Calculated properties

## bixbyite In2O3 (space group Ia-3), Te on O's site, net spin 1 μB at charge +1 and 0 μB at charge 0
HISS + one-dimensional multiphonon theory with HSE06 coupling results
remark: one charge is never the lowest (negative U); the host also self-traps holes; from an extrapolated curve; depends on where the coupling is taken; such values missed their lab check badly, and real capture can be far faster
direct multiphonon-emission cross section for valence-band hole capture at 300 K, q = 0: 1.2e-21 cm²

## amorphous HfOF2 model, reaction Hf* + 4 F* + 2 pyridine(g) → Hf vacancy + HfF4(py)2(g) (py = pyridine) at a top Hf atom (originally bonded to 6 F), 1.39 nm² cell
HSE06-D3(BJ)//r²SCAN+rVV10 results
remark: not checked against measurements; one site of one small amorphous model
overall reaction energy, normalised to the number of atoms removed: 0.42 eV

## ZnSe (F-43m) with As on 6.25% of the Se sites (1.4×10²¹ cm⁻³), periodic array of neutral dopants, at the undoped r2SCAN lattice, no spin-orbit coupling
LAK on r²SCAN geometries results
remark: the same calculation in HSE06 missed its lab check; the mass is rough, as the band is strongly mixed
m*_opt (holes): 0.730 mₑ
unscreened plasma energy ħω_p: 1.61 eV

## amorphous oxide with a metal composition of In:Ga:Zn = 1:4:1, O atom (bonded to 2 Ga and 1 Zn; 2.76 Å from the defect) at interstitial H (charge -1; as a hydroxyl; nearest metals Ga at 2.5 Å, Zn at 2.5 Å, Ga at 2.5 Å, Ga at 2.5 Å and Ga at 2.7 Å)
LAK on r²SCAN geometries results
remark: such values missed their lab check; a learned potential made the glass; metals trap two of the electrons, and in HSE06 such forms are almost never as stable as charge +1; includes a lasting rearrangement of the glass
¹⁷O C_Q: 4.33 MHz

## silicon vacancy with 4 added hydrogen atoms near the interface of Si4O5N2 on silicon(001), 3.4 Å into the Si from interface 1
DFT-HSE06 results
remark: one site in one model; a nearby site is lower; a lower state of another sort isn't counted; a broken-symmetry spin state; not checked against measurements
total binding energy with respect to 4 isolated H atoms (positive = stable), with the charge state held at 0: 12.64 eV
binding energy relative to 4 free H atoms (positive if bound), Fermi level at mid-gap of Si: 12.64 eV

## solid La(C5Me5)2(C5HMe4) (C5HMe4 has SMILES Cc1c(C)c(C)[cH-]c1C), molecular crystal, space group P-1, 4 formula units per primitive cell, hypothetical packing copied from the Dy analogue
rev-vdW-DF2 results
mean La-C bond length: 2.860 Å
shortest non-bonded C...H distance between molecules: 2.56 Å
shortest intermolecular H···H distance: 2.11 Å
shortest intermolecular C···C distance: 3.35 Å

## the reaction AlH3Cl* + Cu* → AlH2Cl* + CuH* on Al/Cu-terminated θ-CuAl2(101)
harmonic transition-state theory on r²SCAN+rVV10//rev-vdW-DF2 results
remark: the same calculation in rev-vdW-DF2 missed its lab check on barriers; the saddle is only one stage's, and another may be higher; DFT didn't follow the whole path
base-10 logarithm of the per-site forward rate constant in s⁻¹ at 200 °C and unit coverages: 9.1
base-10 logarithm of the per-site forward rate constant in s⁻¹ at 300 °C and unit coverages: 9.7
base-10 logarithm of the per-site forward rate constant in s⁻¹ at 400 °C and unit coverages: 10.2
log10 of the backward rate constant in site⁻¹ s⁻¹ at 300 °C and unit coverages: 7.4

## CoCp2 adsorbed on W(110), with half a layer of O in threefold hollows (2×1), coverage 0.88 per nm², intact
rev-vdW-DF2 results
remark: not checked against measurements
adsorption energy E_ads (negative = exothermic): -1.36 eV

## aqueous ligand exchange [Mo(H2O)6]³⁺ + C2O4²⁻ → [Mo(C2O4)(H2O)4]⁺ + 2 H2O, ligand, in any protonation state: oxalate
r²SCAN-D4/SMD//B3LYP-D4 with no outer waters results
remark: the same calculation in ωB97M-V/SMD missed its lab check; the method's mean absolute error on like measurements is 10.1 log units
base-10 logarithm of the binding constant K at 25 °C: 25.4

## wurtzite GaN, Si–Mn complex (SiGa–MnGa), charge 0, spin 5/2, about Cs symmetry, nucleus: Ga with 4 N at 1.90 to 1.96 Å, 3.19 Å from the atom with the most spin, mean of 2 alike
PBEsol on HSE06 geometries results
⁶⁹Ga nuclear quadrupole coupling eQV_zz/h: -10.2 MHz
Voronoi spin population of the atom: 0.015 electrons

## RuSi (space group Pm-3m, #221), bound Ar–vacancy pair, with the vacancy on the Ru site,, Ar next to 8 Si and 6 Ru, including the vacancy's formation, Ar taken from Ar gas, removed Ru referred to the pure element
RPBE on rescaled r²SCAN geometries results
remark: not checked against measurements
solution energy E_sol excluding zero-point energy: 10.16 eV
zero-point-corrected dissolution energy (zero-point term from r²SCAN): 10.20 eV

## NiO(100) at zero adsorbate coverage, etch step NF3(g) → F (on 1 Ni) + NF2 (on 1 Ni) (NF3 breaking its N-F bond), 1.38 nm² cell
transition-state theory on r²SCAN+rVV10 results
remark: not checked against measurements; a spin crossing wasn't calculated; no Hubbard U
base-10 logarithm of the forward rate per unoccupied site in s⁻¹, from the gas at 1 Torr, 250 °C: 3.9
base-10 logarithm of the forward rate per unoccupied site in s⁻¹, from the gas at 1 Torr, 600 °C: 3.4
log10 of the unimolecular rate constant in s⁻¹ at 25 °C, adsorbed state to transition state: 8.1
log10 of the unimolecular rate constant in s⁻¹ at 250 °C, adsorbed state to transition state: 10.2
log10 of the unimolecular rate constant in s⁻¹ at 600 °C, adsorbed state to transition state: 11.3